Calculated properties

r2SCAN+D3(BJ)-ATM+SOC run on ZnHgBe2Te4 (P3m1), Bi_Te center (next to 1 Be and 3 Zn), 1 in 16 (remark: doubtful: it includes the strain energy of another functional's geometry) finished: substitutional energy = 1.83 eV
DFT (PBEsol) run on Nb7Mo (I4/mmm), W substituting for Mo, 1 in 4 finished: substitutional energy = 0.13 eV
HSE06 hybrid DFT run on Ga2Sr3As4 (C2/c), Na_Sr center (6-fold site), 1 in 12 (remark: doubtful: it includes the strain energy of another functional's geometry) finished: substitutional energy = 2.23 eV
DFT (PBEsol) run on LiK2BO3 (P1), P_O center (site 3 of 3), 1 in 18 finished: substitutional energy = 5.86 eV
r2SCAN meta-GGA run on ZrCo2Si2 (I4/mmm), As_Si center, 1 in 10 finished: substitutional energy = 0.54 eV
vdW-DF3-opt1 run on Mo3Pt2Cu3 (P-4m2), Ir substituting for Pt (next to 8 Cu and 4 Mo), 1 in 8 (remark: doubtful: it includes the strain energy of another functional's geometry) finished: substitutional energy = 0.40 eV
DFT (PBEsol) run on NbZr4HfN6 (P3m1), Se_N center (site 6 of 6), 1 in 18 finished: substitutional energy = 3.56 eV
SCAN+rVV10 run on AlPtRuMo5 (Pmm2), Ag_Pt center, 1 in 4 (remark: doubtful: it includes the strain energy of another functional's geometry) finished: substitutional energy = 2.51 eV
PET-MAD-S 1.6 (machine-learned potential) run on Mo4S2SeTe5 (P3m1), P_S center (site 2 of 2), 1 in 6 (remark: doubtful: it includes the strain energy of another functional's geometry) finished: substitutional energy = 1.03 eV
DFT (PBEsol) run on L12 AgPt3, Sc_Pt center, 1 in 24 finished: substitutional energy = -3.32 eV
DFT-LDA run on InGaAl2O6 (R-3), Ti substituting for In, 1 in 4 (remark: doubtful: it includes the strain energy of another functional's geometry) finished: substitutional energy = -3.19 eV
DFT-LDA run on ordered Mg0.2Zn0.8Te (I-4m2), Al_Zn center (site 1 of 2), 1 in 12 (remark: doubtful: it includes the strain energy of another functional's geometry) finished: substitutional energy = 1.01 eV
PBEsol+D3(BJ) run on InAuTe2 (P21), Sb_Te center (4-fold site), 1 in 16 (remark: doubtful: it includes the strain energy of another functional's geometry) finished: substitutional energy = 0.49 eV
HSE06 hybrid DFT run on BaSrCaFeO6 (F-43m), K substituting for Ca, 1 in 4 (remark: doubtful: it includes the strain energy of another functional's geometry) finished: substitutional energy = 3.73 eV
HSE06 hybrid DFT run on Rb2B2Se7 (P-1), C_B center, 1 in 8 finished: substitutional energy = 3.70 eV
vdW-DF-cx run on 3R-silver indium oxide, Li_In center, 1 in 7 (remark: doubtful: it includes the strain energy of another functional's geometry) finished: substitutional energy = 2.17 eV
PBEsol+D3(BJ) run on selenium (Pm-3m), I_Se center, 1 in 32 (remark: doubtful: it includes the strain energy of another functional's geometry) finished: substitutional energy = 0.02 eV
SevenNet-0 (machine-learned potential) run on FeCo2Si (Fm-3m), Al_Co center, 1 in 16 finished: substitutional energy = 0.78 eV
HSE06 hybrid DFT run on C11b PdTi2, Ge_Pd center, 1 in 9 finished: substitutional energy = 0.28 eV
DFT-LDA run on ordered Sn0.5Ge2.5C (Cm), N_C center (next to 2 Ge and 2 Sn), 1 in 8 (remark: doubtful: it includes the strain energy of another functional's geometry) finished: substitutional energy = -1.00 eV
DFT-LDA run on TaBiBa2O6 (R-3), Y_Ba center, 1 in 6 (remark: doubtful: it includes the strain energy of another functional's geometry) finished: substitutional energy = 0.35 eV
r2SCAN+rVV10 run on Be2H4BNO3F2 (R3), Si_B center, 1 in 4 finished: substitutional energy = 2.10 eV
r2SCAN+D3(BJ)-ATM run on Hf3Ge2 (P4/mbm), Au_Hf center (6-fold site), 1 in 18 finished: substitutional energy = 2.69 eV
PET-OMat-S (machine-learned potential) run on PdIr2Zr (P4/mmm), Hf_Zr center, 1 in 8 finished: substitutional energy = -0.21 eV